Simulation summary

Task: estimate the r²SCAN result for interstitial Co in amorphous GeSe (+1 charge state, average over supercells) (remark: a learned potential made the glass).
Answer: Bader charge on the cobalt (Co) atom at the migration transition state 0.39 e, transition-state total magnetic moment for migration 1 Bohr magnetons, first-neighbor distance of Co at the saddle point for migration 2.36 Å and E_strain of the glass (transition state of migration) 1.41 eV

Q: What does DLPNO-CCSD(T)/CBS//B3LYP-D4 plus ωB97M-V/SMD solvation give for the aqueous cleavage of the Si-Si bond of SiF3-SiH2BH3⁻ (a cluster model of boron-doped silicon) by HF (3 further explicit waters, etchant at 1 mol/L) (remark: this method missed its lab check)?
A: The complexation free energy at 25 °C (reactant complex minus separated reactants) is 30.2 kJ mol⁻¹ and the Gibbs free energy of the product complex relative to the separated reactants at 25 °C is -92.4 kJ mol⁻¹.

Task: estimate the r2SCAN+rVV10 result for Eu-doped polar orthorhombic HfO2 (Pca2₁) with Eu on 6.25% of cation sites and charge-compensating vacancies on 1.56% of O sites (fully relaxed, one Hf30Eu2O63 SQS, lowest unconstrained polarization switching pathway found for 32 f.u.) (remark: not checked against measurements).
Answer: ferroelectric switching barrier 48.7 meV per formula unit

Q: What does HSE give for a pair made of magnesium at the aluminum position and copper in an interstitial position in α-aluminium oxide (space group R-3c) (charge +1, spin 1/2, about C1 symmetry, nucleus: Mg with 6 O at 1.91 to 2.08 Å and 1 Cu at 2.20 Å, part of the defect, 2.2 Å from the atom with the most spin)?
A: The CQ(²⁵Mg) is 0.33 MHz, the integrated spin magnetization in the atom's Voronoi volume is -0.003 electrons, the atomic s spin population ρs (PAW sphere) is -0.001 electrons and the l = 1 component of the spin population in the atom's PAW sphere is -0.001 electrons.